Calculated properties

1. amorphous mixed oxide of indium, gallium and zinc in the atomic proportions 1:2:1, Zn atom (neighbours O at 1.96, 2.00 and 2.09 Å; H at 1.64 Å; nearest metal Zn at 2.81 Å; 1.64 Å from the defect) at an O vacancy holding one H (charge 0; as H on metal; the missing O was bonded to 1 In and 2 Zn; nearest metals Zn at 1.8 Å, Zn at 1.8 Å, In at 2.6 Å, Ga at 3.3 Å and Ga at 3.7 Å): LAK on r²SCAN geometries (remark: not checked against measurements; a learned potential made the glass; the isotropic part lacks core polarization; this form is never the stable one in HSE06) A_iso(⁶⁷Zn) 47.8 MHz, principal ⁶⁷Zn hyperfine coupling constant of smallest magnitude 45.7 MHz, principal ⁶⁷Zn hyperfine coupling constant of intermediate magnitude 46.2 MHz, ⁶⁷Zn hyperfine tensor eigenvalue of greatest magnitude 51.5 MHz
2. a-GaZnO (Ga:Zn = 1:2), Zn atom (neighbours O at 1.85, 1.87 and 2.05 Å; H at 1.81 Å; nearest metal Zn at 2.91 Å; 1.81 Å from the defect) at interstitial H (charge 0; as H on metal; nearest metals Zn at 1.8 Å, Zn at 1.8 Å, Zn at 2.0 Å, Zn at 2.6 Å and Ga at 2.8 Å): DFT (r2SCAN) (remark: a learned potential made the glass; the structure isn't a minimum in HSE06; the isotropic part lacks core polarization; this form is never the stable one in HSE06) A_iso(⁶⁷Zn) -31.6 MHz, principal ⁶⁷Zn hyperfine coupling constant of smallest magnitude -20.6 MHz, principal ⁶⁷Zn hyperfine coupling constant of intermediate magnitude -30.7 MHz, ⁶⁷Zn hyperfine tensor eigenvalue of greatest magnitude -43.4 MHz